{"formula": "monoclinic PdNb₂Te₆ (palladium niobium telluride)", "sg": "C2/m, #12", "xc": "r2SCAN+D3(BJ)", "energy of formation [eV per atom]": -0.47}
{"formula": "hexagonal Ti₆GeSi₂", "sg": "P-62m, #189", "case": "(10-10) surface, film 5.9 angstroms in thickness", "xc": "r²SCAN", "work function [eV]": 4.06}
{"formula": "BaAcO2I", "sg": "I4mm", "xc": "PBEsol", "volume [Å³ per atom]": 26.2}
{"formula": "monoclinic Rh₂AsBi", "sg": "P2₁/c, #14", "case": "(100) surface, film 7.6 angstroms in thickness", "xc": "HSE06", "density of states within about 0.2 eV of the Fermi level [states/eV per atom]": 0.413}
{"formula": "monoclinic Ti₄Ta₂C₅ (titanium tantalum carbide)", "sg": "C2/m, #12", "case": "(110) surface, film 4.4 angstroms in thickness", "xc": "PBEsol", "surface energy [J/m²]": 3.28}
{"formula": "cubic RhCo₃N (rhodium cobalt nitride)", "sg": "Pm-3m, #221", "case": "neutral missing nitrogen atom, 40-atom cell, μ_i = μ_i(pure element)", "xc": "r²SCAN", "defect formation energy [eV]": 0.04}
{"formula": "monoclinic Mn₂Pd₃Au₆ intermetallic", "sg": "C2/m, #12", "xc": "OFR2", "remark": "doubtful: it includes the strain energy of another functional's geometry", "energy of formation [eV per atom]": -0.19}
{"formula": "Ir8Rh", "case": "(100) film, about 8 Å thick ({110} on the underlying cubic axes), with Au for the outermost Ir", "xc": "PBEsol+DMFT", "largest lasting moment of a d shell in the paramagnet [μB]": 0.151, "largest instantaneous moment of a d shell [μB]": 1.270, "mass enhancement of the quasiparticles": 1.032}
{"formula": "karelianite (vanadium sesquioxide)", "case": "(11-20) surface, film 9.5 angstroms in thickness", "xc": "vdW-DF-cx", "net moment [μB per atom]": 0.63}
{"formula": "SO3", "sg": "P21/c", "case": "Nb substituting for S, 1 in 8", "xc": "LDA", "net spin moment of the cell [μB]": 1, "largest spin moment on one atom [μB]": 0.565}
{"formula": "hexagonal HfAu₂Al intermetallic", "sg": "P6₃/mmc, #194", "xc": "r²SCAN", "lattice constant a [Å]": 4.410, "lattice constant c [Å]": 8.645, "density [g/cm³]": 13.67, "mean distance to the nearest neighbour [Å]": 2.721, "shortest distance between two atoms [Å]": 2.661}
{"formula": "trigonal MgZn₅S₅Te", "sg": "P3m1, #156", "case": "neutral zinc self-interstitial, 48-atom cell, μ_i = μ_i(pure element)", "xc": "r2SCAN+D3(BJ)-ATM", "defect formation energy [eV]": 2.11}
{"formula": "CdHg2Zn2Se5", "sg": "I-4m2", "xc": "Stillinger-Weber (force field)", "shear modulus (Hill average) [GPa]": 24.21, "Young's modulus (Hill average) [GPa]": 63.67, "elastic constant C11 [GPa]": 98.62, "elastic constant C12 [GPa]": 33.86, "elastic constant C13 [GPa]": 42.84, "elastic constant C33 [GPa]": 80.91}
{"formula": "trigonal InGaSeTe", "sg": "P3m1, #156", "xc": "TASK", "calculated band gap [eV]": 1.00}
{"formula": "monoclinic Cd₂Hg₂SeTeS₂", "sg": "Cm, #8", "xc": "PBEsol", "calculated band gap [eV]": 0.00}
{"formula": "tetragonal MgAl₂Se₄ (magnesium aluminum selenide)", "sg": "I-42m, #121", "xc": "PBEsol", "volume [Å³ per atom]": 24.7}